DFT results

## Y3CuO (space group Cmcm), (130) surface
r2SCAN meta-GGA results
surface energy: 1.09 J/m2

## Ir₄Tc (space group I4/m, No. 87), (1 2 0) surface plane
r2SCAN meta-GGA results
surface energy: 3.13 J/m2

## WTi₃ (space group P2₁/m, No. 11), (2 0 -3) surface plane
r2SCAN meta-GGA results
surface energy: 2.08 J/m2

## AuCuS (space group Cmcm, No. 63), (1 1 0) surface plane
r2SCAN meta-GGA results
remark: perhaps lowered by a distortion
surface energy: 0.24 J/m2

## Tc7Ni9 (space group I4/mmm), (110) surface
r2SCAN meta-GGA results
surface energy: 2.67 J/m2

## Cu₂Ag₂O₃ (space group I4₁/amd, No. 141), (1 1 2) surface plane
r2SCAN meta-GGA results
surface energy: 0.94 J/m2

## Nb₉O₂₅As (space group C2, No. 5), (1 0 0) surface plane
r2SCAN meta-GGA results
surface energy: 0.94 J/m2

## B20 manganese silicide, (2 0 1) surface plane
r²SCAN+rVV10 results
surface energy: 2.17 J/m2

## Cd₇Pt₄Sr₃ (space group Immm, No. 71), (0 1 0) surface plane
r2SCAN meta-GGA results
surface energy: 0.76 J/m2

## chalcopyrite lithium selenoindate, (1 0 2) surface plane
r²SCAN+rVV10 results
surface energy: 0.59 J/m2

## SnAu₂F₈ (space group P-1, No. 2), (0 1 -1) surface plane
r²SCAN+rVV10 results
surface energy: 0.19 J/m2

## W₄Nb (space group C2/m, No. 12), (3 1 0) surface plane
r2SCAN meta-GGA results
surface energy: 3.51 J/m2

## rock salt yttrium monotelluride (space group Fm-3m, No. 225), (1 0 0) surface plane
r²SCAN+rVV10 results
surface energy: 0.46 J/m2

## SbTeSe₃ (space group P2₁/m, No. 11), (1 1 3) surface plane
r²SCAN+rVV10 results
surface energy: 0.13 J/m2

## Ag₂RuSc₈ (space group C2/m, No. 12), (5 1 -1) surface plane
r2SCAN meta-GGA results
surface energy: 1.24 J/m2

## In₂ZnCu₂S₅ (space group C222, No. 21), (5 1 0) surface plane
r²SCAN+rVV10 results
surface energy: 0.71 J/m2

## Nb₂Ni₄O₉ (space group P-3c1, No. 165), (10-13) surface plane
r²SCAN+U results
surface energy: 1.29 J/m2

## SrPd6Sn4 (space group P-6m2), (10-10) surface
r²SCAN+rVV10 results
remark: perhaps lowered by a distortion
surface energy: 1.25 J/m2

## SnGaAu (space group P-6m2, No. 187), (0001) surface plane
r2SCAN meta-GGA results
surface energy: 0.41 J/m2

## Hg₂AgBSe₄ (space group I-4, No. 82), (1 0 2) surface plane
r2SCAN meta-GGA results
surface energy: 0.18 J/m2

## YBi3S6 (space group P21/m), (10-2) surface
r²SCAN+rVV10 results
surface energy: 0.45 J/m2

## Tb₂CN₃Br (space group Cmmm, No. 65), (2 0 1) surface plane
r2SCAN meta-GGA results
surface energy: 0.70 J/m2

## titanium(IV) oxide-II (space group Pbcn, No. 60), (2 2 1) surface plane
r2SCAN meta-GGA results
surface energy: 1.18 J/m2
experiment: TiO2 (rutile, P42/mnm): mean surface energy 2.2 J/m² (surface enthalpy)

## Sn₂GeSi (space group I-42d, No. 122), (1 1 2) surface plane
r2SCAN meta-GGA results
remark: may be polar
surface energy: 0.97 J/m2

## chalcopyrite-type BeSiP₂, (2 1 1) surface plane
r²SCAN+rVV10 results
surface energy: 1.44 J/m2

## Cu₄SrSi₂ (space group Cmmm, No. 65), (0 1 0) surface plane
r2SCAN meta-GGA results
surface energy: 0.97 J/m2

## MnPrCsTe₃ (space group Cmcm, No. 63), (1 3 0) surface plane
r²SCAN+rVV10 results
surface energy: 0.38 J/m2

## RuGd₂LiO₆ (space group P2₁/c, No. 14), (1 0 -2) surface plane
r2SCAN meta-GGA results
surface energy: 1.16 J/m2

## Zr₆ON (space group P-31c, No. 163), (11-23) surface plane
r2SCAN meta-GGA results
surface energy: 1.93 J/m2

## Nb2Co3Ga (space group P63/mmc), (20-23) surface
r2SCAN meta-GGA results
surface energy: 2.58 J/m2

## La₃As₂O (space group Pnma, No. 62), (1 0 2) surface plane
r²SCAN+rVV10 results
remark: perhaps lowered by a distortion
surface energy: 1.04 J/m2

## barium cuprate (space group Cmcm, No. 63), (1 1 1) surface plane
r2SCAN meta-GGA results
surface energy: 0.57 J/m2